First-principles data

With r2SCAN, we obtain for Sr$_{2}$Zn$_{3}$GaSn$_{4}$ [P$\bar{4}$m2, no. 115] a heat of formation of -0.38 eV atom⁻¹. Calculations on MgRuGe [Pnma, no. 62] with r2SCAN yield a heat of formation of -0.33 eV atom⁻¹. Calculations on HfNiPtCu [I$\bar{4}$m2, no. 119] with r2SCAN yield a heat of formation of -0.65 eV atom⁻¹. With r2SCAN, we obtain for Ca$_{2}$MoNi$_{3}$P$_{4}$ [P$\bar{4}$m2, no. 115] a heat of formation of -0.85 eV atom⁻¹. Calculations on Sc$_{11}$Pt$_{4}$Au$_{9}$ [Cmmm, no. 65] with r2SCAN yield a heat of formation of -0.98 eV atom⁻¹. Calculations on CeCdBi2 [I4/mmm] with r2SCAN+rVV10 yield a heat of formation of -0.55 eV atom⁻¹. Calculations on Ag6SeS2 [C2/m] with r2SCAN yield a heat of formation of -0.04 eV atom⁻¹. With r2SCAN+U, we obtain for FrCrF$_{4}$ [P$\bar{6}$2m, no. 189] a heat of formation of -3.09 eV atom⁻¹. With r2SCAN+rVV10, we obtain for NaLa$_{2}$PaSe$_{6}$ [R3, no. 146] a heat of formation of -1.87 eV atom⁻¹. Calculations on BiZnF5 [C2/c] with r2SCAN yield a heat of formation of -2.47 eV atom⁻¹. With r2SCAN+rVV10, we obtain for Bi$_{2}$AsSe [R$\bar{3}$m, no. 166] a heat of formation of -0.11 eV atom⁻¹. Calculations on CsKZnH$_{4}$ [Cmcm, no. 63] with r2SCAN yield a heat of formation of -0.28 eV atom⁻¹. With r2SCAN, we obtain for MgAg9In2 [P4/mmm] a heat of formation of -0.07 eV atom⁻¹. With r2SCAN, we obtain for BaMg$_{6}$Ge$_{2}$ [P4/mmm, no. 123] a heat of formation of -0.30 eV atom⁻¹. With r2SCAN, we obtain for Fe2IrGa [F-43m] a heat of formation of -0.26 eV atom⁻¹. Calculations on Ag$_{8}$MnSe$_{6}$ [Pmn2$_{1}$, no. 31] with r2SCAN yield a heat of formation of -0.21 eV atom⁻¹. Calculations on FrAl$_{2}$F$_{7}$ [P2/m, no. 10] with r2SCAN yield a heat of formation of -3.68 eV atom⁻¹. With r2SCAN, we obtain for Sc$_{6}$Ni$_{5}$Ge [Cmmm, no. 65] a heat of formation of -0.51 eV atom⁻¹. Calculations on C14 TiZn2 [P63/mmc] with r2SCAN yield a heat of formation of -0.29 eV atom⁻¹. With r2SCAN, we obtain for HfNb$_{4}$Ir$_{5}$ [P4/mmm, no. 123] a heat of formation of -0.63 eV atom⁻¹. With r2SCAN+rVV10, we obtain for C$_{6}$H$_{16}$Cl$_{4}$N$_{4}$Pt [P2$_{1}$/c, no. 14] a heat of formation of -0.36 eV atom⁻¹. Calculations on PtSO$_{4}$ [C2/c, no. 15] with r2SCAN yield a heat of formation of -0.96 eV atom⁻¹. With r2SCAN, we obtain for Y$_{4}$Ag [I4/mmm, no. 139] a heat of formation of -0.09 eV atom⁻¹. Calculations on Sr3U4N9 [R3] with r2SCAN yield a heat of formation of -1.45 eV atom⁻¹.